DFT results

formula & case & method & result \\
\hline
Si(111) with H termination away from the reaction site & reaction SiHCl3(g) → SiCl3* + H* (dissociative adsorption) at two neighbouring top atoms (bare Si and bare Si), 1.15 nm² cell & r2SCAN+rVV10 & d_Si-Si (new bond, final state) 2.34 Å; H-Si bond length of the newly formed bond in the product 1.49 Å \\
otherwise H-covered Si(001)-2×1 & reaction Si2H6(g) → SiH3* + SiH3* (dissociative adsorption; SiH3 goes to the Si atom and SiH3 to the Ge atom) at the two atoms of one dimer (bare Si and bare Ge), 2.36 nm² cell & r2SCAN+rVV10 & d_Si-Si (new bond, final state) 2.35 Å; Si-Ge bond length of the newly formed bond in the product 2.37 Å \\
4H-SiC(0001), otherwise H-terminated & reaction SiH2Cl2(g) → SiH2Cl* + Cl* (dissociative adsorption) at two neighbouring top atoms (bare Si and bare Si), 0.98 nm² cell & r2SCAN+rVV10 & d_Si-Si (new bond, final state) 2.42 Å; Cl-Si bond length of the newly formed bond in the product 2.07 Å \\